non-crystalline Si20Ge13.5Se47.2S19.3 by r2SCAN+D3 (remark: a learned potential made the glass) => energy of formation -0.372 eV atom⁻¹
non-crystalline 36.1La2O3-63.9TiO2 (mol%) by r2SCAN with HSE06's shift (remark: a learned potential made the glass) => calculated Tauc bandgap Eg 4.59 eV, n (λ = 633 nm) 2.146
amorphous Hf51Al38Zr11 oxide by r2SCAN+rVV10 (remark: a learned potential made the glass) => mass density ρm 7.061 g cm⁻³, tensile modulus 160 GPa, ⟨CN_cation⟩ 5.78, mean bond distance 2.022 Å, formation energy E_f -3.54 eV atom⁻¹
amorphous In56Sn24Zn20 oxide by r2SCAN+rVV10 (remark: a learned potential made the glass) => mass density ρm 6.652 g cm⁻³, tensile modulus 115 GPa, ⟨CN_cation⟩ 5.47, mean bond distance 2.113 Å, formation energy E_f -1.75 eV atom⁻¹